Calculated properties

Calculations on a neutral Si vacancy defect (site 4 of 4) in ordered Sn0.2Si0.8C (P3m1) (supercell of 30 atoms) with LDA (remark: doubtful) yield a net spin moment of the cell of 0.236 μB and a largest spin moment on one atom of 0.068 μB.
With PBE, we obtain for a neutral Bi vacancy in BiCrO3 (R32) (30-atom cell) a net spin moment of the cell of 15 μB and a largest spin moment on one atom of 2.846 μB.